Pt5P5HS5Cl2 (#7), (010) slab; r²SCAN; surface energy: 1.07 J/m2
Y4ZrRuRhN (C2), (110) surface; r²SCAN; surface energy: 1.31 J/m2